DFT results

| compound | symmetry | case | theory | remark | result |
|---|---|---|---|---|---|
| Y6ScGaN8 | R-3m | C substituting for N (site 2 of 4), 1 in 24 | HSE06 | doubtful: a hybrid seldom loses a moment, so this one has probably kept a false state from its start | calculated largest gap near EF 0.671 eV; calculated occupied-unoccupied gap 0.000 eV; total magnetic moment per cell 0.000 Bohr magnetons; maximum site-projected spin moment 0.001 Bohr magnetons |
| LaYSeS | R3m | - | HSE06 | doubtful: it includes the strain energy of another functional's geometry | formation energy from the elements -2.20 eV per atom |
| Ca6SiGeN6 | R3 | - | PBEsol | - | formation energy from the elements -1.09 eV per atom |
| Ga₂V₂O₇(010) | C2/m | 8.5 Å thin film | r2SCAN+rVV10 | - | specific surface energy 1.17 J m-2 |
| Sc₅GeS₅ | C2/m | - | HSE06 | - | near-Fermi-level density of states (DOS, window half-width ≈ 0.4 eV) 0.183 states/eV per atom |
| In2Cu2BiSb | P-4m2 | - | RPA@r2SCAN | - | ΔE_mix vs. F4̄3m InCuSb and F4̄3m InCuBi -4.103 meV per atom |
| Co₂NiB | I4̄ | - | HISS | - | net magnetization 0.99 Bohr magnetons per atom |
| CoNi₂Te₂(110) | Ibam | 10.3 Å thin film | HISS | - | near-Fermi-level density of states (DOS, window half-width ≈ 0.2 eV) 0.374 states/eV per atom |
| Zn₆S₂Te₃Se | P1 | - | HSE06 | - | average distance from Te to its 4 nearest neighbors 2.637 angstrom |
| Sc₂InAlN₄ | P4mm | - | MS-PBEl | - | hole effective mass (harmonic mean over directions) 0.569 mₑ |
| Hf₃Cu₂Zn₃ | P6̄2m | Cu_Zn⁰ defect, 24-atom supercell | r2SCAN+SOC | - | near-Fermi-level density of states (DOS, window half-width ≈ 0.4 eV) 0.714 states/eV per atom |
| Ca₂Pd₃Sb | P6₃/mmc | - | r2SCAN | - | near-Fermi-level density of states (DOS, window half-width ≈ 0.4 eV) 0.482 states/eV per atom |
| HfZrN₂ | P6̄m2 | Ti_Hf defect, on 1 of 9 sublattice sites | SevenNet-l3i5 (machine-learned potential) | - | substitutional energy 0.53 eV |
| Ti₂Pt₂In | - | (100)-oriented film, about 7 Å thick, orientation given in the ordered crystal's axes, with gold in place of the outermost platinum | HSE06 | - | near-Fermi-level density of states (DOS, window half-width ≈ 0.2 eV) 0.744 states/eV per atom |
| corundum-type vanadium sesquioxide | - | C_O defect, on 1 of 24 sublattice sites | r2SCAN | - | cell parameter a 4.969 angstrom; unit-cell parameter c 13.99 angstrom; mean dopant–neighbour distance over the 4 closest atoms 1.960 angstrom; volumetric strain based on volume per atom -0.237 % |
| ZnPS₃ | R3̄ | - | BEEF-vdW | - | average volume per atom 21.6 Å3/atom |
| CsRbNaAs | P6₃mc | - | HSE06 | - | average volume per atom 39.3 Å3/atom |
| CoCu₅Al₄ | C2/m | V_Cu⁰ defect (next to 6 Al and 4 Cu), 30-atom simulation cell, with respect to the elemental phases | BEEF-vdW | doubtful: it includes the strain energy of another functional's geometry | defect formation enthalpy ΔHf 0.95 eV |
| WNi3Zn2 | P4/mmm | (110) surface, 11.3 Å film | r2SCAN | - | near-Fermi-level density of states (DOS, window half-width ≈ 0.2 eV) 0.557 states/eV per atom |
| UCuSb₂(100) | P4/nmm | 8.6 Å thin film | LDA | doubtful: it includes the strain energy of another functional's geometry | specific surface energy 1.24 J m-2 |
| AcLaS₄(010) | Cm | 10.3 Å thin film | r2SCAN | - | electron affinity χ 2.71 eV |
| VMo₃(010) | Immm | 8.7 Å thin film | PBEsol | - | specific surface energy 3.11 J m-2 |
| Sn₂GeSSe₅ | Cm | - | r2SCAN+rVV10 | - | average volume per atom 24.8 Å3/atom |
| scandium(III) telluride (Sc₂Te₃) | Fddd | (100) slab, 8.1 Å thin film | HSE06 | - | electron affinity χ 4.13 eV |
| ZrRuIn | Cmcm | - | PET-OMat-S (machine-learned potential) | without LO-TO splitting | highest phonon wavenumber at q = 0 (without LO–TO splitting) 190 cm⁻¹ |
| LaTa₂Ru₃(110) | P4/mmm | 8.9 Å thin film | r2SCAN+SOC | - | calculated band gap 0.00 eV |
| TaNb₂WS₈ | Imm2 | - | LDA | - | near-Fermi-level density of states (DOS, window half-width ≈ 0.4 eV) 0.572 states/eV per atom |
| TaMo₃ | P1̄ | Nb_Mo defect (site 3 of 4), on 1 of 24 sublattice sites | SG4 | - | near-Fermi-level density of states (DOS, window half-width ≈ 0.4 eV) 0.504 states/eV per atom |
| Ba₄Cu₂Au | C2/m | - | PET-OMat-S (machine-learned potential) | - | Debye temperature from elastic wave velocities 117.2 K |
| HfSn₄S₂Se₈ | P3m1 | - | rVV10 | - | G_VRH 18.64 GPa; polycrystalline Young's modulus (Hill) 47.48 GPa; C11 100.2 GPa; C12 28.19 GPa |
| Y₂Au₃AgGa₄ | P4̄m2 | V_Au⁰ defect (5-fold site), 30-atom supercell | r2SCAN | - | mean outward NN displacement Δr around the defect -0.340 angstrom; maximum host-atom displacement Δr_max 0.360 angstrom |
| Fe₃RhPd₂ | Cmmm | - | PBEsol | - | near-Fermi-level density of states (DOS, window half-width ≈ 0.2 eV) 0.891 states/eV per atom; electron spin polarization in an energy window around EF -27.38 %; maximum site-projected spin moment 2.875 Bohr magnetons |